Simulation summary

With PBEsol, we obtain for K3CoF6 (space group Fm-3m) (remark: doubtful) a density of states within about 0.4 eV of the Fermi energy of 0.435 states/eV per atom and a DOS spin polarization near E_F of -79.95 %. With vdW-DF-C09, we obtain for Zn substituting for Al (site 2 of 2) in NbAl (space group Cmmm) (5.56% Zn) a density of states within about 0.4 eV of the Fermi energy of 0.539 states/eV per atom. With r²SCAN+rVV10, we obtain for O incorporated on the N sublattice in MoTaN2 (space group P6_3/mmc) (6.25% O doping) (remark: doubtful: the cells may differ in a second way, such as a distortion that only some of them made, so their differences needn't come from the stated change) a density of states within about 0.4 eV of the Fermi energy of 0.233 states/eV per atom. With PBE, we obtain for Bi incorporated on the Ir sublattice in iridium(IV) oxide (space group P4_2/mnm) (1 in every 8 substituted) a density of states within about 0.4 eV of the Fermi energy of 0.498 states/eV per atom. Calculations on P incorporated on the Te sublattice in pyrite-type rhodium ditelluride (1 in every 16 substituted) with PBEsol yield a density of states within about 0.4 eV of the Fermi energy of 0.586 states/eV per atom. With r2SCAN, we obtain for Bi incorporated on the Sn sublattice (site 2 of 2) in GeSi2C2Sn (space group P3m1) (16.7% Bi doping) a density of states within about 0.4 eV of the Fermi energy of 0.107 states/eV per atom. With PBE, we obtain for NiCoSi4 (space group P4/mmm) a density of states within about 0.4 eV of the Fermi energy of 0.192 states/eV per atom. With r2SCAN, we obtain for Al incorporated on the Pb sublattice (8-fold site) in shandite-type Pb2Co3S2 (25% Al doping) a density of states within about 0.4 eV of the Fermi energy of 0.389 states/eV per atom, a DOS spin polarization near E_F of -11.88 %, a total spin moment m_s of the cell of 4.79 μB and a highest spin moment of any atom of 1.484 μB. Calculations on TaMoS4 (space group P-6m2) with SCAN yield a density of states within about 0.4 eV of the Fermi energy of 0.320 states/eV per atom. Calculations on Pt3NaB (space group P6/mmm) with LAK yield a density of states within about 0.4 eV of the Fermi energy of 0.266 states/eV per atom. With TPSS, we obtain for Re3VHf2 (space group P6_3/mmc) a density of states within about 0.4 eV of the Fermi energy of 0.737 states/eV per atom. With PBE+D3(BJ), we obtain for Bi incorporated on the Sn sublattice (site 2 of 2) in Sn2PbO3 (space group P2_1/m) (1 in every 8 substituted) a density of states within about 0.4 eV of the Fermi energy of 0.087 states/eV per atom. Calculations on AlInNSb (space group R3m) with LDA yield a density of states within about 0.4 eV of the Fermi energy of 0.236 states/eV per atom. With r2SCAN, we obtain for AlMoB MAB phase a density of states within about 0.4 eV of the Fermi energy of 0.207 states/eV per atom. Calculations on B2 CoFe (space group Pm-3m) with PBEsol (remark: doubtful) yield a density of states within about 0.4 eV of the Fermi energy of 0.674 states/eV per atom and a DOS spin polarization near E_F of -53.66 %. With r2SCAN, we obtain for Sb substituting for S (site 5 of 7) in W3NbS7Se (space group P3m1) (14.3% Sb) a density of states within about 0.4 eV of the Fermi energy of 0.342 states/eV per atom. Calculations on Mo incorporated on the vanadium sublattice in Nb2VCN2 (space group P-6m2) (1 in every 4 substituted) with SCAN yield a density of states within about 0.4 eV of the Fermi energy of 0.315 states/eV per atom. With r²SCAN+rVV10, we obtain for SnGeC2 (space group P21/m) a density of states within about 0.4 eV of the Fermi energy of 0.059 states/eV per atom. Calculations on RhRu3 (space group P-6m2) with r²SCAN+SOC yield a density of states within about 0.4 eV of the Fermi energy of 0.860 states/eV per atom. With r2SCAN, we obtain for neutral antisite Nb on the W sublattice in WNbSe4 (space group P-6m2) (24-atom simulation cell) (remark: doubtful) a density of states within about 0.4 eV of the Fermi energy of 0.501 states/eV per atom. With PBE, we obtain for a neutral O interstitial in Mo3IrO8 (space group R-3) (24-atom cell) a density of states within about 0.4 eV of the Fermi energy of 0.425 states/eV per atom, a DOS spin polarization near E_F of 30.03 %, a total spin moment m_s of the cell of 5.447 μB and a highest spin moment of any atom of 0.864 μB. Calculations on Sb substituting for Ge (site 1 of 5) in SnGe (space group Cm) (1 in 15) with BLYP yield a density of states within about 0.4 eV of the Fermi energy of 0.197 states/eV per atom. Calculations on the neutral N self-interstitial in δ′-niobium(III) nitride (36-atom simulation cell) with LDA yield a density of states within about 0.4 eV of the Fermi energy of 0.207 states/eV per atom. With PBE, we obtain for ordered CdS0.5Se0.5 (space group P4/mmm) (remark: doubtful) a density of states within about 0.4 eV of the Fermi energy of 0.099 states/eV per atom.